Zr2Fe3Ge (P63/mmc), Al substituting for Ge, 1 in 6 by PBEsol -> density of states within about 0.4 eV of the Fermi level 0.671 states/eV per atom, spin polarisation near the Fermi level -6.94 %, net spin moment of the cell 23.12 μB, largest spin moment on one atom 1.597 μB
YPt3Ni2 (P6/mmm), Fe substituting for Ni, 1 in 12 by OFR2 -> density of states within about 0.4 eV of the Fermi level 0.877 states/eV per atom, spin polarisation near the Fermi level -3.36 %, net spin moment of the cell 3.346 μB, largest spin moment on one atom 2.994 μB
intermetallic BaScAu (No. 129), zirconium dopant on a scandium site, 1 in 8 by r2SCAN -> density of states within about 0.4 eV of the Fermi level 1.214 states/eV per atom
Ba2Pt3Zn6 (P-62m) by HISS -> density of states within about 0.4 eV of the Fermi level 0.322 states/eV per atom
WC-type ZrSe (No. 187), neutral oxygen at an interstitial site, 54-atom cell by HSE12s -> density of states within about 0.4 eV of the Fermi level 0.112 states/eV per atom
InAl2P2Sb (No. 156), silicon dopant on a phosphorus site (next to 3 Al and 1 In), 25% Si by HSE06 -> density of states within about 0.4 eV of the Fermi level 0.146 states/eV per atom
TiMo3S7Se (No. 6), neutral missing sulfur atom (site 4 of 7), 24-atom cell by r2SCAN+D3(BJ) -> density of states within about 0.4 eV of the Fermi level 0.168 states/eV per atom
CaY3Ag4 (P4/mmm), neutral Y vacancy (site 3 of 3), 32-atom cell by r2SCAN+SOC -> density of states within about 0.4 eV of the Fermi level 0.713 states/eV per atom
intermetallic Rh3NiZn4 (No. 123), gold dopant on a rhodium site (8-fold site), 1 in 12 by TM (remark: doubtful) -> density of states within about 0.4 eV of the Fermi level 0.523 states/eV per atom
TiTa2C2 (titanium tantalum carbide) (No. 15) by HSE06 -> density of states within about 0.4 eV of the Fermi level 0.402 states/eV per atom
Hf8CN4 (No. 166), zirconium dopant on a hafnium site (3-fold site), 1 in 32 by r2SCAN -> density of states within about 0.4 eV of the Fermi level 0.418 states/eV per atom
Ge9Si2C (No. 156) by LDA -> density of states within about 0.4 eV of the Fermi level 0.114 states/eV per atom
Ca4Mg3 (R-3) by r2SCAN -> density of states within about 0.4 eV of the Fermi level 0.824 states/eV per atom
intermetallic MgLa2Cu3Zn4 (No. 115), neutral missing copper atom (5-fold site), 30-atom cell by r2SCAN+SOC (remark: doubtful: the cells may differ in a second way, such as a distortion that only some of them made, so their differences needn't come from the stated change) -> density of states within about 0.4 eV of the Fermi level 0.645 states/eV per atom
fcc Ir (Fm-3m), Ta substituting for Ir, 1 in 27 by HSE06 -> density of states within about 0.4 eV of the Fermi level 0.621 states/eV per atom
intermetallic SrMgAgAl2 (No. 44), neutral missing strontium atom, 25-atom cell by HSE06 -> density of states within about 0.4 eV of the Fermi level 0.427 states/eV per atom
La2VIr4Si3 (lanthanum vanadium iridium silicide) (No. 115) by r2SCAN -> density of states within about 0.4 eV of the Fermi level 0.571 states/eV per atom, spin polarisation near the Fermi level -6.91 %, largest spin moment on one atom 0.932 μB
intermetallic La2CoZnBi (No. 123) by HSE06 -> density of states within about 0.4 eV of the Fermi level 0.310 states/eV per atom
Mg2In4Ga (P1), Zn substituting for In (site 8 of 8), 1 in 16 by LDA -> density of states within about 0.4 eV of the Fermi level 0.407 states/eV per atom
intermetallic Co3Cu4Al (No. 156) by r2SCAN -> density of states within about 0.4 eV of the Fermi level 0.496 states/eV per atom, spin polarisation near the Fermi level -46.01 %, largest spin moment on one atom 2.004 μB
GeSbTe3, lead dopant on an antimony site in a sheet, 1 in 8 by vdW-DF-cx -> density of states within about 0.4 eV of the Fermi level 0.552 states/eV per atom
intermetallic Fe4CoNi15 (No. 123), manganese dopant on an iron site (site 2 of 2), 12.5% Mn by PBEsol -> density of states within about 0.4 eV of the Fermi level 0.960 states/eV per atom, spin polarisation near the Fermi level -58.40 %, net spin moment of the cell 46.2 μB, largest spin moment on one atom 3.192 μB
intermetallic Mg3Y3Ir2Zn (No. 157), lanthanum dopant on an yttrium site, 1 in 9 by HSE06 -> density of states within about 0.4 eV of the Fermi level 0.532 states/eV per atom
Ta5WTiC7 (R3m), Nb substituting for Ta (site 5 of 5), 20% Nb by SCAN+rVV10 -> density of states within about 0.4 eV of the Fermi level 0.322 states/eV per atom
HfTa4Sb4 (hafnium tantalum antimonide) (No. 87) by LDA -> density of states within about 0.4 eV of the Fermi level 0.488 states/eV per atom
intermetallic Pd6Ga8Al (No. 148), neutral missing gallium atom (6-fold site), 30-atom cell by PBEsol -> density of states within about 0.4 eV of the Fermi level 0.278 states/eV per atom
Ca2Ir4NiP3 (calcium iridium nickel phosphide) (No. 115), manganese dopant on an iridium site (site 3 of 3), 1 in 12 by r2SCAN -> density of states within about 0.4 eV of the Fermi level 0.480 states/eV per atom, spin polarisation near the Fermi level 1.66 %, net spin moment of the cell 3.537 μB, largest spin moment on one atom 3.129 μB
intermetallic Au3Cu (No. 221), chromium dopant on a gold site, 4.17% Cr by mBEEF -> density of states within about 0.4 eV of the Fermi level 0.290 states/eV per atom, spin polarisation near the Fermi level -1.46 %, net spin moment of the cell 4.144 μB, largest spin moment on one atom 3.816 μB
L12 Ni3Ge, lead dopant on a germanium site, 1 in 8 by PBEsol -> density of states within about 0.4 eV of the Fermi level 0.718 states/eV per atom
Ba2HfFeO6 (barium hafnium iron oxide) (No. 225) by PBEsol -> density of states within about 0.4 eV of the Fermi level 0.333 states/eV per atom, spin polarisation near the Fermi level -94.20 %, largest spin moment on one atom 1.607 μB
Zr5Sb3As (No. 193), lead dopant on an antimony site, 1 in 12 by PBEsol -> density of states within about 0.4 eV of the Fermi level 0.540 states/eV per atom
intermetallic Ti3Co5 (No. 55), neutral hydrogen at an interstitial site, 32-atom cell by r2SCAN+rVV10 (remark: doubtful) -> density of states within about 0.4 eV of the Fermi level 0.645 states/eV per atom, spin polarisation near the Fermi level -3.67 %, net spin moment of the cell 15.7 μB, largest spin moment on one atom 1.533 μB